Crystal; Symmetry; Method; Remark; Highest zone-center phonon [cm⁻¹]
PdCo3SiGe3; Cm; MACE-MPA-0 (machine-learned potential); without LO-TO splitting; 397
Mo3Ta5; #123; PET-OMat-S (machine-learned potential); without LO-TO splitting; 220
Ni3Sb; #139; HSE06 hybrid DFT; without LO-TO splitting; 260
Ta4VC4; #87; MACE-MPA-0 (machine-learned potential); without LO-TO splitting; 693
Ba3O; #67; HSE06 hybrid DFT; without LO-TO splitting; 405
MnFe2Co4Pd2; #156; PET-OMat-S (machine-learned potential); without LO-TO splitting; 263
YAgCuIn; F-43m; vdW-DF3-opt1; without LO-TO splitting; 174
ordered Zn0.5Hg0.5Se; #115; DFT (PBEsol); without LO-TO splitting; 208
ordered Cd0.5Zn0.5Se0.75Te0.25; #156; Stillinger-Weber (force field); without LO-TO splitting; 314
Ba3Mo2O9; R-3m; PET-OMat-S (machine-learned potential); without LO-TO splitting; 771
Fe6CoSi; #123; SevenNet-0 (machine-learned potential); without LO-TO splitting; 343
ZrPo; #194; HSE06 hybrid DFT; without LO-TO splitting; 186
Cs2PF6; #225; SevenNet-0 (machine-learned potential); without LO-TO splitting; 749
TaNi2Mo8; #12; DFT (PBEsol); without LO-TO splitting; 243
Sn3MgS4; #221; PET-OMat-S (machine-learned potential); without LO-TO splitting; 135
Cs2AgAuTe2; #187; PET-MAD-S 1.6 (machine-learned potential); without LO-TO splitting; 136
ordered PbHf0.5Zr0.5O3; #225; SevenNet-l3i5 (machine-learned potential); without LO-TO splitting; 808
ordered SrCd1.5Zn0.5Ga2; #115; r2SCAN meta-GGA; without LO-TO splitting; 186
SrAu2GeTe4; I222; SevenNet-l3i5 (machine-learned potential); "doubtful: it relaxed to a cell whose proportions differ from the given one's by over 8%; without LO-TO splitting"; 186
Au2ZnO4; #88; MACE-MPA-0 (machine-learned potential); without LO-TO splitting; 570
MnZn4Cd2; #139; HSE06 hybrid DFT; "not the ground state; without LO-TO splitting"; 217
ordered Cs0.25Li0.75TaSe3; #204; MACE-MPA-0 (machine-learned potential); without LO-TO splitting; 230
Zr4RhFe; #97; PET-OMat-S (machine-learned potential); without LO-TO splitting; 205
Mo3Al; #225; EAM (force field); without LO-TO splitting; 270